1. an isolated pair of neutral Na and Ta atoms, lowest electronic state found, relative to the separate atoms: scalar-relativistic Hartree-Fock (remark: not checked against measurements; lacks spin-orbit coupling, which matters here) interaction energy at a separation of 2.6 Å 0.481 eV
2. clean (0001) facet of Ru, reaction [C2H5O]* + HfI4 → I* + [C2H5O]HfI3 at a full inhibitor layer of ethanol (bound by EtOH → C2H5O* + ½ H2; 5.7 per nm²), at a gas pressure of 10 Pa, in a 1.57 nm² simulation cell: transition-state theory on r²SCAN+rVV10 (remark: not checked against measurements; a lower path may exist; from a constrained structure, not a true saddle; the top may be a constrained point on the way into the layer; with estimated vibrations) log₁₀ of the Arrhenius prefactor for the surface reaction starting from the adsorbed state, in s⁻¹, at 250 °C 13.0, log10 of the surface reaction rate constant relative to the adsorbed state, k in s⁻¹, T = 250 °C 2.9
3. amorphous SiO2 with 4.1 OH per nm², reaction O-H* + HfCp2Me2 → O-Hf(C5H5)2Me* + CH4 (HfCp2Me2 = bis(cyclopentadienyl)dimethylhafnium) at a full inhibitor layer of trimethoxy(propyl)silane (bound by Si(nPr)(OMe)3 + H* → SiC5H13O2* + CH4O; 2.8 per nm²), 1.45 nm² cell, gas at 10 Pa: transition-state theory on ωB97M-V//r²SCAN+rVV10 (remark: not checked against measurements; from a constrained structure, not a true saddle; one patch of a glass that a learned potential made; the final products' energy is unknown; the slab has a lower form; with estimated vibrations) log10(net TOF / s⁻¹) at 150 °C, without competing reactions -44.3, log10(net TOF / s⁻¹) at 250 °C, without competing reactions -36.2, log10(net TOF / s⁻¹) at 350 °C, without competing reactions -30.7
4. Cu3Al (Pmmn), 0.2 at.% excess Al, with the a axis shorter than b: r²SCAN + transition-state theory with r²SCAN vibrations (remark: this method missed its lab check on diffusion in compounds; leaves out a mechanism that could be faster; a lower path may exist) local Arrhenius slope −kB ∂ln D/∂(1/T) at 300 °C for net-transport, non-tracer D of whole formula units along b 1.73 eV, log10 Db of whole formula units (Db in cm²/s, net transport along b, not tracer) at 100 °C -27.0, log10 Db of whole formula units (Db in cm²/s, net transport along b, not tracer) at 300 °C -18.9, log10 Db of whole formula units (Db in cm²/s, net transport along b, not tracer) at 400 °C -16.6, Arrhenius prefactor for net mass transport of formula units along [010], non-tracer diffusivity 0.0002 cm²/s, diffusional activation volume, net transport of stoichiometric formula units rather than tracer, b direction 0.82 atomic volumes
5. dissociation of adsorbed AlH(N(CH3)2) into adsorbed AlH and adsorbed N(CH3)2 on Al/Sc-terminated Al3Sc(111): RPBE//rev-vdW-DF2 (remark: this method puts whole depositions too far uphill) ΔrE for separately adsorbed species 0.37 eV
6. CuAu-type NaBi, r2SCAN-relaxed structure: HSE06 + Boltzmann transport with a constant mean free path (remark: the same calculation in r2SCAN missed its lab check; without dispersion, so weakly bound layers or chains may lie too far apart; the lattice has imaginary phonons at 295 K in one or more functionals; a component's sign depends on the scattering that is assumed; so anisotropic that a polycrystal's value can lie far from the mean) weak-field ordinary Hall coefficient at 295 K with the magnetic field along the a axis 2.67 ×10⁻¹⁰ m³/C, ordinary Hall coefficient R0 in the low-field limit (T = 295 K, H ∥ c, negative for electrons) 0.072 ×10⁻¹⁰ m³/C, directional mean of the ordinary Hall coefficient for ωcτ ≪ 1 at 295 K (RH < 0 for electrons) 1.80 ×10⁻¹⁰ m³/C
7. 8-formula-unit anatase TiO2 cell containing 1 Al_Ti and 1 Cl_O, most stable configuration found, fully relaxed cell, P1 symmetry: r²SCAN+rVV10 (remark: not checked against measurements) average Ti bond length 1.939 angstrom, shortest Ti–X bond (X = any bonded atom) 1.806 angstrom, effective CN of Ti atoms 5.5, maximum Ti displacement from the ideal position 0.28 angstrom, average Al bond length 1.897 angstrom, shortest Al–X bond (X = any bonded atom) 1.771 angstrom
8. nickel monosilicide (Pnma, #62), cleavage along the (100) plane, MnP-type structure, axes b < a < c, cut between atomic planes 0.87 Å apart, with Ni outermost on one side and Si on the other, reconstructed in a cell of 5.56 × 6.69 Å: r2SCAN meta-GGA (remark: not checked against measurements; r2SCAN probably overstates the clean faces' magnetism) work of cleavage into two relaxed surfaces with the energetically most favourable structure found at the r2SCAN level 4.08 J m-2
9. gallium(III) nitride, phosphorus-on-gallium substitution, charge +2, C3v symmetry, local vibrational mode: the 2nd highest of 5, mainly a stretch of N-P, degenerate: RPBE at r²SCAN's lattice harmonic frequency 791 1/cm
10. layer of carbon (7.1 atoms/nm²) sandwiched between two (110) surfaces of C11b-type MoSi2, from bottom to top, no twist between close-packed directions: r2SCAN meta-GGA (remark: an idealized interface; a lower structure may exist) σ_Bader(C) -7.8 e/nm²
11. amorphous In-Ga-Zn oxide (In:Ga:Zn = 2:1:2), O atom (bonded to 1 In, 1 Ga and 2 Zn; 3.40 Å from the defect) at an O vacancy (charge 0; the missing O was bonded to 1 In, 1 Ga and 1 Zn; nearest metals Ga at 1.5 Å, Zn at 1.6 Å, In at 2.2 Å, Zn at 3.3 Å and Zn at 3.4 Å): r2SCAN meta-GGA (remark: such values missed their lab check; a learned potential made the glass) oxygen-17 quadrupolar coupling C_Q 1.67 MHz, EFG asymmetry parameter η 0.89
12. gas-phase dissociative ionization e⁻ + TiCl2(NEt2) → TiCl(NEt2) + Cl⁺ + 2 e⁻: PBE0-D3(BJ)//ωB97X-D3(BJ) (remark: not checked against measurements) 0 K thermochemical limit for the reaction 17.73 eV
13. zinc(II) oxide, arsenic-on-zinc substitution, charge +2, spin 1/2, about C3v symmetry, nucleus: Zn with 4 O at 1.93 to 2.09 Å, 3.33 Å from the atom with the most spin, mean of 6 alike: HSE06 hybrid DFT (remark: this charge is never the stable one) ⁶⁷Zn quadrupolar coupling constant CQ 23.8 MHz, EFG asymmetry parameter η 0.19, spin-up minus spin-down electron count in the atom's Voronoi cell 0.008 electrons, s-projected spin magnetization within the atom's PAW sphere 0.002 electrons, p-orbital spin population in the atom's PAW sphere 0.002 electrons, integrated d spin density inside the atomic PAW sphere 0.002 electrons
14. Si(111) with one F on each top Si atom, etch step (*Si)3SiF + FNO(g) → (*Si)2SiF2 + *Si(NO) (FNO breaking the Si-Si back bond), 1.15 nm² surface cell: r²SCAN+rVV10 (remark: a structure isn't fully relaxed; its electronic state is in doubt; the path was followed in a higher electronic state) zero-point correction to the activation barrier (from an intermediate) 0.03 eV
15. melt-quenched amorphous InGaZnO4 (quench rate 270 K/ps), O atom (bonded to 2 In, 1 Ga and 1 Zn; 2.61 Å from the defect) at an O vacancy (charge +2; the missing O was bonded to 3 In and 1 Ga; nearest metals In at 2.2 Å, In at 2.3 Å, Ga at 2.3 Å, In at 2.7 Å and In at 3.4 Å): HSE06 on r²SCAN geometries (remark: such values missed their lab check; a learned potential made the glass; the structure isn't a minimum in HSE06) oxygen-17 quadrupolar coupling C_Q -1.15 MHz
16. gaseous MoCl, name: molybdenum monochloride: CCSD(T)//ωB97X-D3(BJ) (remark: not checked against measurements) ionization energy without geometry relaxation 8.17 eV, AIE 8.14 eV, vertical electron affinity 1.04 eV
17. monoclinic Hf0.5Zr0.5O2, space group P21/c, doped with lutetium (12.5% of cation sites) and containing 3.12% compensating oxygen vacancies, zero stress, one Hf14Zr14Lu4O62 special quasirandom structure (SQS): r²SCAN+rVV10 average effective coordination number of O 3.4, average bond length of O 2.137 angstrom
18. the reaction Pt(CH2CHCH2)* → Pt(CH2CHCH)* + H* on Si-terminated PtSi(011) (axes b < a < c): r²SCAN+rVV10//rev-vdW-DF2 (remark: the same calculation in rev-vdW-DF2 missed its lab check; the barrier may be too low, as DFT didn't follow the whole path) forward barrier Ea,fwd, referenced to the adsorbed reactant 1.10 eV
19. non-crystalline In-Zn oxide of metal composition In:Zn = 2:1, O atom (bonded to 4 Zn; 2.74 Å from the defect) at interstitial H (charge +1; as a hydroxyl; nearest metals In at 2.6 Å, In at 2.6 Å, Zn at 2.7 Å, Zn at 2.8 Å and Zn at 3.0 Å): LAK on r²SCAN geometries (remark: such values missed their lab check; a learned potential made the glass; includes a lasting rearrangement of the glass) oxygen-17 quadrupolar coupling C_Q -2.58 MHz
20. am-Ga2O3, Ga atom (bonded to 5 O; 3.69 Å from the defect) at interstitial H (charge -1; as H on metal; nearest metals Ga at 1.6 Å, Ga at 2.8 Å, Ga at 2.9 Å, Ga at 3.0 Å and Ga at 3.2 Å): HSE06 on r²SCAN geometries (remark: such values missed their lab check; a learned potential made the glass; usually not the lowest form at this charge) C_Q(⁷¹Ga) -10.2 MHz
21. 4-layer stack of BN in Ab Ca Bc Cb stacking, site letters run upward through the stack, cations lowercase and anions uppercase: DFT-LDA (remark: not checked against measurements) difference in mean electrostatic potential at the atomic sites (layer 2 minus layer 1, counted from the bottom) -131.1 mV, difference in mean electrostatic potential at the atomic sites (layer 3 minus layer 2, counted from the bottom) -145.5 mV, difference in mean electrostatic potential at the atomic sites (layer 4 minus layer 3, counted from the bottom) -19.6 mV
22. HfZrO4 (Pc), As migration by the interstitial mechanism, an ordered alloy, path: the lowest for long-range travel along one line, charge -1: r2SCAN meta-GGA (remark: a rival form or path lies close; not checked against measurements) migration energy Em at ΔV/V0 = -1.5% (hydrostatic) 0.576 eV, migration energy Em at ΔV/V0 = +1.5% (hydrostatic) 0.695 eV, activation energy for migration with uniaxial stress along [100] giving -1% strain 0.643 eV, activation energy for migration with uniaxial stress along [100] giving +1% strain 0.635 eV
23. tungsten semicarbide (P-31m, #162), vacancy-mediated migration of cobalt, on the W sublattice, in a pair with one W vacancy: r2SCAN meta-GGA (remark: this method missed its lab check; a lower path may be missing) activation energy of diffusion at a fixed vacancy concentration 2.47 eV
24. gaseous CHFI2, name: fluorodiiodomethane: ωB97M-V//ωB97X-D3(BJ) (remark: not checked against measurements) adiabatic IP (cation undergoes rearrangement) 9.30 eV, vertical electron affinity 0.30 eV, adiabatic electron affinity Eea 1.21 eV, vertical electron detachment energy of the anion 2.60 eV
25. loss of one O atom from adsorbed MoO2Cl2 to the Mo(110) surface, leaving MoOCl2* and O*: harmonic transition-state theory on r²SCAN+rVV10//rev-vdW-DF2 (remark: the same calculation in rev-vdW-DF2 missed its lab check on barriers; the saddle has no imaginary mode on a rigid slab; it probably has a faster way to split; further bonds break past the saddle) log10(k1/s⁻¹), forward step, T = 200 °C 8.9, log10(k1/s⁻¹), forward step, T = 300 °C 9.6, log10(k1/s⁻¹), forward step, T = 400 °C 10.1, log10 of the reverse rate coefficient in s⁻¹ per surface site at 300 °C, for unit coverages of the reacting species 6.7, log10 of the reactive sticking coefficient at 300 °C 0.0
26. baddeleyite-type hafnia, hydrogen in an interstitial position, q = -1, defect density 1×10²⁰ cm⁻³, without phonon-carrier scattering, orientational average: PBEsol (partly with r²SCAN force constants) + T-matrix and Boltzmann transport (remark: the same calculation in r2SCAN missed its lab check on dopants that give free carriers; the defect's scattering is probably a little low; the host's anharmonic force constants fit less well than usual) lattice thermal conductivity suppression (1 − κL/κL,0) at 300 K 13 %, 1/κ_defective − 1/κ_pristine at 300 K 11 m K/kW
27. alpha-Al2O3 (R-3c), interstitial O, charge 0, atom: O with 4 Al at 1.84 to 2.05 Å, 3.2 Å from the defect: r2SCAN meta-GGA O Bader charge q (ground state) -1.67 e, O Bader charge variation ΔQ with respect to the perfect lattice 0.00 e
28. SiIOC(CH3)(CHC(CH3)(O))/CoSi2(110) (Co/Si termination): RPBE//rev-vdW-DF2 (remark: the same calculation in rev-vdW-DF2 missed its lab check) ΔE_form against gas-phase CH4, H2O, SiH4, HI and H2 5.00 eV
29. adsorbed Ti(CH3NCH2) on the silicon-terminated (210) surface of TiSi (indexed with b < c < a): rev-vdW-DF2 d_min(Ti–Si), adsorbate Ti to surface Si 2.43 angstrom, shortest Ti_ads–Ti_surf distance 2.88 angstrom, d_min(N–Ti), adsorbate N to surface Ti 2.15 angstrom, d_max(Ti-C) within the adsorbate 2.55 angstrom, d_max(C-H) within the adsorbate 1.15 angstrom, adsorbate Ti–N bond length 2.04 angstrom
30. I⁻ production by DEA to gas-phase CH2I2 with CH2I as the neutral fragment: B2GP-PLYP-D3(BJ)//ωB97X-D3(BJ) (remark: not checked against measurements) 0 K thermochemical limit for the reaction -0.79 eV
31. amorphous Si3N4 with 4.3 NH2 and 4.3 NH per nm², reaction benzotriazole → C6H4N3* + H* (by N-H scission, opening one of the surface's Si-N bonds), 1.16 nm² cell: ωB97M-V//r²SCAN+rVV10 (remark: r2SCAN+rVV10 missed its lab check on barriers; its edge-sharing tetrahedra may be unusually reactive; one patch of a glass that a learned potential made; the slab has a lower form) activation energy Ea referenced to the adsorbed state 0.58 eV, ETS − E(separated reactants) -0.56 eV
32. single Co atom on S-deficient freestanding monolayer 1T-TiS2, one S atom removed from the top surface: HSE06+rVV10 on r²SCAN+rVV10 geometries (remark: not checked against measurements) penetration barrier from above, relative to the landing site 0.52 eV, activation energy for passing through the sheet from below, starting from the landing site 1.02 eV, through-sheet diffusion barrier from the deepest site 0.44 eV